Q: What does r2SCAN on r2SCAN+rVV10 geometries give for a free-standing (110) slab of tetragonal (P42/nmc) HfO2 with 4 cation layers (2 oxygen per 26 Å² of each face exchanged for 2 fluorine apiece, indices for lattice parameters 3.6, 3.6 and 5.2 Å) (remark: not checked against measurements)?
A: The ΔE_bulk of the parent phase relative to the m-phase (P21/c) is 147.5 meV per cation.

Task: estimate the PBEsol on r2SCAN+rVV10 geometries result for a free-standing (001) slab of tetragonal (P42/nmc) ZrO2 with 6 cation layers (planes indexed using lattice constants 3.6, 3.6, 5.2 Å, after adsorption of 2 H2O on each face of the 26 Å² cell) (remark: not checked against measurements).
Answer: ΔE_bulk of the parent phase relative to the m-phase (P21/c) 78.7 meV per cation

Q: What does r2SCAN on r2SCAN+rVV10 geometries give for a free-standing (100) slab of tetragonal (P42/nmc) Hf0.5Zr0.5O2 with 7 cation layers (pristine surface, alternating planes of hafnium and zirconium, indexed using lattice parameters 3.6, 3.6 and 5.2 Å) (remark: not checked against measurements)?
A: The ΔE_bulk of the parent phase relative to the m-phase (P21/c) is 113.7 meV per cation.